crystal; symmetry; system; theory; remark; result
bixbyite scandium oxide; -; F–vacancy pair moving on the O sublattice, path: the lowest for long-range travel, charge +1; GGA-PBEsol; "a rival form or path lies close; not checked against measurements"; "activation volume for migration (positive when the barrier increases with pressure) 2.2 Å3; strain derivative of the migration barrier for biaxial strain in the (001) plane (tensile positive), minimum over orientations -111 meV/%; biaxial strain sensitivity of the activation energy for migration, (001) plane, tension positive, signed maximum over orientations 83 meV/%; (∂E_m/∂ε)_min over orientations, uniaxial stress along [110], tension positive -46 meV/%; maximum strain derivative of the migration barrier over orientations, uniaxial stress along [110] (tensile strain positive) 51 meV/%"
rock-salt titanium nitride; -; vanadium–vacancy pair moving on the Ti sublattice, path: the lowest for long-range travel; RPBE; "a rival form or path lies close; not checked against measurements"; "activation volume for migration (positive when the barrier increases with pressure) 7.2 Å3; strain derivative of the migration barrier for biaxial strain in the (001) plane (tensile positive), minimum over orientations -254 meV/%; biaxial strain sensitivity of the activation energy for migration, (001) plane, tension positive, signed maximum over orientations -145 meV/%; (∂E_m/∂ε)_min over orientations, uniaxial stress along [100], tension positive -103 meV/%; maximum strain derivative of the migration barrier over orientations, uniaxial stress along [100] (tensile strain positive) -15 meV/%"
fcc silver; -; Mg–vacancy pair moving on the Ag sublattice, path: the lowest for long-range travel; r²SCAN; the same calculation in PBEsol missed its lab check; "activation volume for migration (positive when the barrier increases with pressure) 3.3 Å3; strain derivative of the migration barrier for biaxial strain in the (111) plane (tensile positive), minimum over orientations -27 meV/%; biaxial strain sensitivity of the activation energy for migration, (111) plane, tension positive, signed maximum over orientations -19 meV/%; (∂E_m/∂ε)_min over orientations, uniaxial stress along [100], tension positive -53 meV/%; maximum strain derivative of the migration barrier over orientations, uniaxial stress along [100] (tensile strain positive) 24 meV/%"
zinc-blende boron nitride; -; Ar hopping between interstitial positions, path: the lowest for long-range travel, charge 0; GGA-PBEsol; "a rival form or path lies close; not checked against measurements"; "activation volume for migration (positive when the barrier increases with pressure) 0.9 Å3; strain derivative of the migration barrier for biaxial strain in the (001) plane (tensile positive), minimum over orientations -147 meV/%; biaxial strain sensitivity of the activation energy for migration, (001) plane, tension positive, signed maximum over orientations 24 meV/%; (∂E_m/∂ε)_min over orientations, uniaxial stress along [110], tension positive -188 meV/%; maximum strain derivative of the migration barrier over orientations, uniaxial stress along [110] (tensile strain positive) 211 meV/%"
zinc-blende gallium arsenide; F-43m; Ge hopping between interstitial positions, path: the lowest for long-range travel, charge 0; HSE; the same calculation in r2SCAN missed its lab check; "activation volume for migration (positive when the barrier increases with pressure) -3.9 Å3; strain derivative of the migration barrier for biaxial strain in the (001) plane (tensile positive), minimum over orientations 19 meV/%; biaxial strain sensitivity of the activation energy for migration, (001) plane, tension positive, signed maximum over orientations 23 meV/%; (∂E_m/∂ε)_min over orientations, uniaxial stress along [110], tension positive 1 meV/%; maximum strain derivative of the migration barrier over orientations, uniaxial stress along [110] (tensile strain positive) 22 meV/%"
wurtzite beryllium oxide; P63mc; Cl–vacancy pair moving on the O sublattice, path: the lowest for long-range travel within one plane, charge +3; r²SCAN; "the pair may not be bound; a rival form or path lies close; not checked against measurements"; "activation volume for migration (positive when the barrier increases with pressure) 2.6 Å3; dE_m/dε for in-plane biaxial strain, (001) plane (ε > 0 in tension) -77 meV/%; (∂E_m/∂ε)_min over orientations, uniaxial stress along [100], tension positive -53 meV/%; maximum strain derivative of the migration barrier over orientations, uniaxial stress along [100] (tensile strain positive) 19 meV/%"
fcc nickel; -; vanadium–vacancy pair moving on the Ni sublattice, path: the lowest for long-range travel; GGA-PBEsol; the same calculation in RPBE missed its lab check; "activation volume for migration (positive when the barrier increases with pressure) 1.7 Å3; strain derivative of the migration barrier for biaxial strain in the (111) plane (tensile positive), minimum over orientations -37 meV/%; biaxial strain sensitivity of the activation energy for migration, (111) plane, tension positive, signed maximum over orientations -30 meV/%; (∂E_m/∂ε)_min over orientations, uniaxial stress along [100], tension positive -87 meV/%; maximum strain derivative of the migration barrier over orientations, uniaxial stress along [100] (tensile strain positive) 40 meV/%"